First-principles data

hexagonal NbAu2(11-20) deposited on t-ZrO2(001)
functional: r2SCAN+rVV10
remark: this method failed a lab check: work of separation
work of separation: 1.85 J/m²

face-centered cubic Au(111) deposited on trigonal SrZn2As2(0001), coincidence cell 2
functional: r2SCAN+rVV10
remark: this method failed a lab check: work of separation
work of separation: 1.28 J/m²

cubic CdS(111)A deposited on rhombohedral SnSb2Te4(0001)
functional: r2SCAN+rVV10
work of separation: 0.370 J/m²
shortest distance across: 3.12 Å
interface dipole: 0.536 eV

hexagonal Mg(0001) deposited on cubic Ca(111)
functional: r2SCAN+rVV10
work of separation: 1.21 J/m²
shortest distance across: 3.17 Å
contact potential: 0.731 eV

bilayer As2S3 (space group 2)
functional: r2SCAN+rVV10
work of separation: 0.257 J/m²
shear stiffness: 8.76 GPa/nm
gap between the layers' outermost nuclei: 2.41 Å

Fm-3m NiSi2(111) on Cm AlGa3N4(010) [wurtzite (11-20)]
functional: r2SCAN+rVV10
remark: this method failed a lab check: work of separation
work of separation: 1.84 J/m²

orthorhombic YGe(001) deposited on orthorhombic InGaN2(010) [wurtzite (10-10)]
functional: r2SCAN+rVV10
remark: this method failed a lab check: work of separation
work of separation: 2.64 J/m²

F-43m CdTe(110) on R-3m NaHoS2(0001), fit 2
functional: r2SCAN+rVV10
work of separation: 0.211 J/m²
shortest distance across: 3.12 Å
interface dipole: 0.769 eV

cubic NiAl(110) deposited on body-centered cubic V(110)
functional: r2SCAN+rVV10
work of separation: 4.36 J/m²
shortest distance across: 2.33 Å
contact potential: -0.0149 eV

F-43m ZnSe(100) on P4/nmm LaCuOSe(102)
functional: r2SCAN+rVV10
work of separation: 0.812 J/m²
shortest distance across: 1.95 Å
interface dipole: 0.873 eV

Pna21 BeSiN2(010) on P2/c InNbO4(010)
functional: r2SCAN+rVV10
work of separation: 2.50 J/m²
shortest distance across: 1.65 Å
interface dipole: 0.575 eV

Fe(110) coating on CaF2(111)
functional: r2SCAN+rVV10
remark: this method failed a lab check: a work of adhesion's change between two substrates
work of separation: 0.490 J/m²
work of adhesion (at most twice the metal's surface energy): 0.491 J/m²
contact angle: 146 degrees

rhombohedral Bi2GeTe4(0001) deposited on monoclinic As2Te3(001), coincidence cell 2
functional: r2SCAN+rVV10
work of separation: 0.308 J/m²
shortest distance across: 3.32 Å
interface dipole: -0.0834 eV

rhombohedral As(0001) deposited on cubic TiN(100)
functional: r2SCAN+rVV10
work of separation: 0.923 J/m²
shortest distance across: 2.66 Å
contact potential: 1.93 eV

Fm-3m Ni(100) on P4/mmm MnAl(001)
functional: r2SCAN+rVV10
work of separation: 4.62 J/m²
shortest distance across: 2.32 Å
contact potential: 0.598 eV

face-centered cubic Pb(111) deposited on cubic BAs(111)B, coincidence cell 2
functional: r2SCAN+rVV10
remark: this method failed a lab check: work of separation
work of separation: 1.24 J/m²

tetragonal Ta2Si(211) deposited on cubic ZnTe(100)
functional: r2SCAN+rVV10
remark: this method failed a lab check: work of separation
work of separation: 1.79 J/m²

cubic Na2Se(110) deposited on hexagonal CdS(11-20), coincidence cell 3
functional: r2SCAN+rVV10
work of separation: 0.435 J/m²
shortest distance across: 2.64 Å
interface dipole: -0.941 eV

orthorhombic Ir2Si(001) deposited on hexagonal Mg(10-10)
functional: r2SCAN+rVV10
work of separation: 3.09 J/m²
shortest distance across: 2.56 Å
contact potential: 1.46 eV

rhombohedral KNdTe2(10-11) deposited on cubic InP(110)
functional: r2SCAN+rVV10
work of separation: 0.371 J/m²
shortest distance across: 2.87 Å
interface dipole: -1.01 eV

hexagonal NbSe2(0001) deposited on matlockite-type BaHCl(001)
functional: r2SCAN+rVV10
remark: this method failed a lab check: work of separation
work of separation: 0.254 J/m²

orthorhombic CsO(011) deposited on hexagonal MoTe2(0001)
functional: r2SCAN+rVV10
work of separation: 0.296 J/m²
shortest distance across: 3.77 Å
interface dipole: -2.41 eV

trigonal Ta2C(0001) deposited on orthorhombic ScGe(111)
functional: r2SCAN+rVV10
work of separation: 3.75 J/m²
shortest distance across: 2.59 Å
contact potential: 0.882 eV

P-Ti3AlC(100) deposited on cubic NbO(100)
functional: r2SCAN+rVV10
work of separation: 5.23 J/m²
shortest distance across: 2.17 Å
contact potential: 0.991 eV